First-principles data

With HSE06 ΔSCF on r2SCAN+rVV10 geometries, we obtain for a surface Al atom (bonded to 3 N, and to N of the adsorbate; 0.1 Å above the adsorbate-free surface's top heavy atom) beside intact adsorbed SiMe3(NHSiMe3) on clean (10-10)-oriented AlN surface (coverage 0.59 per nm²) (remark: its lab check passed, but had no case like this; at best metastable, as a reacted form is lower) an Al 2p3/2 chemical shift referenced to the substrate's own Al 2p3/2 line of 0.46 eV.